DFT results

Sn3GaPt2Sr2 [No. 8]; r²SCAN; N_4d(EF) of Sr in states/(eV·Sr atom): 0.29; N_5d(EF) of Pt in states/(eV·Pt atom): 0.21; N_4s(EF) of Ga in states/(eV·Ga atom): 0.087; N_4p(EF) of Ga in states/(eV·Ga atom): 0.33; N_5s(EF) of Sn in states/(eV·Sn atom): 0.066; N_5p(EF) of Sn in states/(eV·Sn atom): 0.34
Mn3Fe2RhAs3 [Amm2]; r²SCAN; ΔEf: -0.3 eV/atom
C8H17BrN2 [P21]; r2SCAN+rVV10; m*h,b: 4.6 mₑ; m*h (4° off [101]): 5.6 mₑ; m*h (4° off [10−1]): 28 mₑ
InPt2Mg8 [No. 12]; r²SCAN; shortest Mg–Pt distance: 2.64 Å; shortest Mg–In distance: 2.94 Å
Pd3Sb [No. 139]; r²SCAN; mean atomic volume: 16 Å³/atom
Sc8Ru2Pd [Imm2]; r²SCAN; ⟨q_Bader⟩(Sc): 1.28 e; ⟨q_Bader⟩(Ru): -3.55 e; ⟨q_Bader⟩(Pd): -3.11 e
Ti8Hf [No. 139]; r²SCAN; ħω_p: 4.48 eV; rms Fermi velocity ⟨v_F²⟩^(1/2): 3.00 ×10⁵ m/s; resistivity–mean free path product (ρλ): 7.95 ×10⁻¹⁶ Ω m²; ωp,min: 4.44 eV; largest principal value of ωp: 4.51 eV; best-axis ρλ: 7.84 ×10⁻¹⁶ Ω m²
Ga4Rh2NiLa [No. 166]; r²SCAN; imaginary part of the interband dielectric function at 0.5 eV: 38; imaginary part of the interband dielectric function at 0.75 eV: 53; imaginary part of the interband dielectric function at 1 eV: 43; imaginary part of the interband dielectric function at 1.25 eV: 23; imaginary part of the interband dielectric function at 1.5 eV: 16; imaginary part of the interband dielectric function at 2 eV: 14
Pu3Rb2Se6 [No. 12]; r2SCAN+rVV10; ħω_p: 0.37 eV; rms Fermi velocity ⟨v_F²⟩^(1/2): 0.63 ×10⁵ m/s; resistivity–mean free path product (ρλ): 312 ×10⁻¹⁶ Ω m²; ωp,min: 0.03 eV; largest principal value of ωp: 0.54 eV; best-axis ρλ: 160 ×10⁻¹⁶ Ω m²
η-Fe3W3N; r²SCAN; modulus of hydrostatic compression: 238 GPa
ZrNb2Ru3 [Cmmm]; r²SCAN; net spin moment: 0.1 μB/atom
La5KS8 [No. 82]; HSE06; calculated bandgap energy: 2.9 eV
Zn13Yb [No. 226]; r²SCAN; imaginary part of the interband dielectric function at 3 eV: 21; imaginary part of the interband dielectric function at 5 eV: 3.6
Cs3KMg2Cl8 [P-3m1]; r2SCAN+rVV10; magnitude of e²qQ/h at the Mg site: 5.67 MHz; maximum magnesium nuclear quadrupole resonance (NQR) frequency: 1.70 MHz
alpha-Ce(SO4)2·4H2O; r2SCAN+rVV10; B/G: 3.08; vl: 5.17 km/s; shear wave velocity: 2.46 km/s; Debye velocity: 2.77 km/s; Debye temperature (ΘD): 386 K; minimum lattice thermal conductivity: 1.2 W/(m K)
Zn2AgCu3 [No. 12]; r²SCAN; shortest Cu–Zn distance: 2.52 Å; nearest-neighbour spacing d(Cu–Cu): 2.53 Å; shortest Ag–Zn distance: 2.66 Å
AgSrSb [No. 194]; r2SCAN+rVV10; valence-band hole effective mass within the ab plane: 0.11 mₑ; effective mass of holes in the c direction: 0.59 mₑ
Zn2SiS4 [I-42m]; HSE06; calculated minimum direct band gap: 4.38 eV; calculated band gap including spin-orbit coupling: 4.11 eV
AcNBr [No. 12]; r2SCAN+rVV10; ⟨q_Bader⟩(Ac): 2.01 e; ⟨q_Bader⟩(N): -1.27 e; ⟨q_Bader⟩(Br): -0.75 e
Re2Hf [No. 194]; r²SCAN; density of states at the Fermi level with spin-orbit coupling: 0.75 per eV per atom
InNaFr2Br6 [No. 225]; r2SCAN+rVV10 shifted to the HSE06 gap; refractive index n (λ → ∞): 1.84; high-frequency dielectric constant: 3.37; RI at 589 nm: 1.88; Abbe number: 24; direct absorption onset at α = 1 μm⁻¹: 3.41 eV; calculated optical absorption onset relative to Eg: 0.33 eV
NiCu3O6 [No. 65]; r2SCAN+U; shortest Cu–O distance: 1.80 Å; shortest Ni–O distance: 1.94 Å
Y2SbSe [No. 59]; r2SCAN+rVV10; bulk elastic modulus: 74 GPa
MgNiGa5 [P4/mmm]; r²SCAN; shortest Ni–Ga distance: 2.47 Å; nearest-neighbour spacing d(Ga–Ga): 2.63 Å; shortest Mg–Ga distance: 2.85 Å